Calculated properties

Within RPBE, cubic molybdenum [#229] (in hydrostatic tension) is found to have a hydrostatic stress σh (tension positive) at 0.8% average linear strain of 5.64 GPa, a hydrostatic stress σh (tension positive) at 2% average linear strain of 13.0 GPa and a hydrostatic stress σh (tension positive) at 4% average linear strain of 22.7 GPa.
Within r²SCAN, rhombohedral LN [#161] (LiNbO3-type structure, in hydrostatic tension) is found to have a hydrostatic stress σh (tension positive) at 0.8% average linear strain of 2.53 GPa, a hydrostatic stress σh (tension positive) at 2% average linear strain of 5.58 GPa and a hydrostatic stress σh (tension positive) at 4% average linear strain of 8.78 GPa.
Within r²SCAN, rhombohedral lithium tantalate [#161] (LiNbO3-type structure, in hydrostatic tension) is found to have a hydrostatic stress σh (tension positive) at 0.8% average linear strain of 2.95 GPa, a hydrostatic stress σh (tension positive) at 2% average linear strain of 6.41 GPa, a hydrostatic stress σh (tension positive) at 4% average linear strain of 9.98 GPa, a hydrostatic stress σh (tension positive) at 4.5% average linear strain of 10.4 GPa, a hydrostatic stress σh (tension positive) at 5% average linear strain of 10.5 GPa and a hydrostatic stress σh (tension positive) at 5.4% average linear strain of 10.6 GPa.
Within r²SCAN, hexagonal ruthenium metal [#194] (in hydrostatic tension) (remark: past the first instability in r2SCAN) is found to have a hydrostatic stress σh (tension positive) at 10% average linear strain of 47.4 GPa, a hydrostatic stress σh (tension positive) at 12% average linear strain of 49.1 GPa, a hydrostatic stress σh (tension positive) at 14% average linear strain of 49.4 GPa, a hydrostatic stress σh (tension positive) at 16% average linear strain of 48.7 GPa and a hydrostatic stress σh (tension positive) at 18% average linear strain of 47.4 GPa.
Within RPBE, hexagonal silicon nitride [#176] (β-Si3N4-type structure, in hydrostatic tension) is found to have a hydrostatic stress σh (tension positive) at 0.8% average linear strain of 5.16 GPa, a hydrostatic stress σh (tension positive) at 2% average linear strain of 12.0 GPa, a hydrostatic stress σh (tension positive) at 4% average linear strain of 21.1 GPa, a hydrostatic stress σh (tension positive) at 6% average linear strain of 27.8 GPa, a hydrostatic stress σh (tension positive) at 8% average linear strain of 32.6 GPa and a hydrostatic stress σh (tension positive) at 10% average linear strain of 35.8 GPa.